Calculated properties

## gas-phase reaction RhCp(CO)(NMe3) → RhCp(NMe3) + CO
PBE0-D3(BJ) results
Rh-C bond length to the leaving ligand in the reactant: 1.804 Å
overall Wiberg-Mayer bond order between the leaving ligand and the rest of the complex: 1.25
k_rel (relaxed force constant) of the bond undergoing dissociation: 380 N/m
QTAIM charge of the leaving ligand in the reactant: -0.27 e
ΔE_elec for dissociation into unrelaxed fragments: 258 kJ/mol

## gas-phase reaction RhCp(CO)(PMe3) → RhCp(PMe3) + CO
PBE0-D3(BJ) results
Rh-C bond length to the leaving ligand in the reactant: 1.810 Å
overall Wiberg-Mayer bond order between the leaving ligand and the rest of the complex: 1.19
k_rel (relaxed force constant) of the bond undergoing dissociation: 388 N/m
QTAIM charge of the leaving ligand in the reactant: -0.26 e
ΔE_elec for dissociation into unrelaxed fragments: 282 kJ/mol